First-principles data

| compound | system | theory | remark | quadrupole coupling C_Q of ¹⁷O [MHz] | field-gradient asymmetry η |
|---|---|---|---|---|---|
| InGaZnO$_4$ in the amorphous state | O atom (neighbours Ga at 1.81 Å (which has 4 O), Zn at 1.97 Å (5 O), In at 2.10 Å (5 O); 3.6 Å from the defect) at interstitial H (charge -1; as H on metal; nearest metals Ga at 1.6 Å, Zn at 1.7 Å, In at 2.9 Å, Zn at 3.0 Å and Zn at 3.5 Å) | LAK on r2SCAN geometries | such values missed their lab check; a learned potential made the glass; usually not the lowest form at this charge; includes a lasting rearrangement of the glass | -3.36 | 0.78 |